Q: What does DFT (r2SCAN) give for Fe migration by the interstitial mechanism in Y2O3 (Ia-3) (bixbyite, charge 0, unpaired electrons: 2)?
A: The 3D migration barrier is 0.90 eV.

Q: What does hybrid DFT (HSE06) give for a H interstitial defect in TiGeO₄ (No. 65) (remark: further charges may be stable)?
A: The transition level ε(+/0) measured from the VBM is 2.90 eV and the transition level ε(+/0) measured down from the CBM is 0.00 eV.